Simulation summary

Ag₂Ba₂Sr (P4/mbm), neutral strontium-on-silver antisite defect (Sr_Ag), 30-atom supercell / HSE06 / average DOS within approximately ±0.4 eV of the Fermi level: 0.728 states/eV per atom
CrGeTa (P6̄2m) / MACE-MPA-0 (machine-learned potential) / volume: 14.8 A^3/atom
AgAu₂InSb (P3m1), (112̄0) surface plane, 4.3-Å-thick slab / r2SCAN / average DOS within approximately ±0.2 eV of the Fermi level: 0.178 states/eV per atom
AgAl₅ (P4/mmm), substitutional tin on the aluminum site (Sn_Al) (site 1 of 3), 1-in-20 replacement / PBEsol / substitution energy: 0.57 eV